{"compound": "monoclinic AgSbTe3", "space_group": "C2/m", "method": "r2SCAN+rVV10", "formation energy [eV/atom]": -0.1}
{"compound": "orthorhombic ordered Mg0.5Zn2.5Ir", "space_group": "Amm2", "method": "r²SCAN", "formation energy [eV/atom]": -0.3}
{"compound": "MgFe2Si4O12", "space_group": "P-1", "method": "r2SCAN+U+rVV10", "formation energy [eV/atom]": -2.7}
{"compound": "trigonal NbNiP2", "space_group": "P-3m1", "method": "r2SCAN+rVV10", "formation energy [eV/atom]": -0.8}